Calculated properties

lithium neptunium oxide Li<sub>4</sub>NpO<sub>5</sub> in I4/m, neutral lithium-site vacancy, cell size N<sub>atoms</sub> = 30 by B1WC -> computed occupied-unoccupied gap 1.665 eV, net spin magnetic moment per cell 2 Bohr magnetons, maximum atom-resolved spin moment 1.180 Bohr magnetons
HfGe<sub>3</sub>O<sub>8</sub> in P2/m, silver dopant on a germanium site (site 2 of 2), 1/12 substitution by SOGGA11 -> computed occupied-unoccupied gap 0.305 eV
rutile germanium dioxide in P4<sub>2</sub>/mnm, molybdenum dopant on a germanium site, 1/8 substitution by r²SCAN+D3(BJ) -> computed occupied-unoccupied gap 0.408 eV
stannite Cu2CdSiTe4 in I-42m, As substituting for Cd, 1 in 4 by PBEsol+D3(BJ) -> computed occupied-unoccupied gap 0.000 eV
In<sub>4</sub>Ga<sub>4</sub>Te<sub>7</sub>I in P1, middle dopant pair by DFT-HSE06 -> computed occupied-unoccupied gap 0.000 eV
MoSSe in P3m1, arsenic dopant on a selenium site (site 1 of 3), 16.7% As doping by r²SCAN+D3(BJ) -> computed occupied-unoccupied gap 0.000 eV
Mo<sub>2</sub>CrS<sub>2</sub>Se<sub>4</sub> in P3m1, arsenic dopant on a selenium site (site 2 of 4), 1/16 substitution by DFT-HSE06 (remark: doubtful: the moment doesn't fit the electron count, so bands are partly filled on this k-mesh) -> computed occupied-unoccupied gap 0.000 eV, net spin magnetic moment per cell 7.5 Bohr magnetons, maximum atom-resolved spin moment 2.682 Bohr magnetons
Sn<sub>7</sub>SiGe<sub>8</sub> in P1, phosphorus dopant on a germanium site (site 2 of 8), 1/16 substitution by DFT-HSE06 -> computed occupied-unoccupied gap 0.000 eV
monoclinic zirconia, molybdenum dopant on a zirconium site, 1/8 substitution by GW (G0W0@r²SCAN) -> computed occupied-unoccupied gap 2.804 eV
cadmium zinc oxide Cd<sub>3</sub>Zn<sub>4</sub>O<sub>7</sub> in Cm by DFT (LDA) -> computed occupied-unoccupied gap 0.018 eV
Ba<sub>4</sub>Al<sub>5</sub> intermetallic in P6<sub>3</sub>/mmc by r²SCAN+D4 -> computed occupied-unoccupied gap 0.000 eV
PbSnSeTe in P2/m by OFR2 -> computed occupied-unoccupied gap 0.020 eV
W3MoS6Se2 in P-6m2 by mBEEF -> computed occupied-unoccupied gap 0.127 eV
chalcopyrite zinc germanium phosphide, rhenium dopant on a germanium site, 1/8 substitution by r²SCAN0 -> computed occupied-unoccupied gap 1.423 eV, net spin magnetic moment per cell 1 Bohr magnetons, maximum atom-resolved spin moment 0.568 Bohr magnetons
InGa<sub>3</sub>P<sub>2</sub>As<sub>2</sub> in R3m by DFT-PBEsol (remark: doubtful: it relaxed to a cell whose proportions differ from the given one's by over 8%) -> computed occupied-unoccupied gap 0.184 eV
magnesium molybdenum fluoride MgMoF<sub>5</sub> in C2/c, scandium dopant on a magnesium site, 1/4 substitution by DFT-HSE06 (remark: not the ground state; doubtful: the k-mesh, or the interpolation on it, may be too coarse) -> computed occupied-unoccupied gap 0.097 eV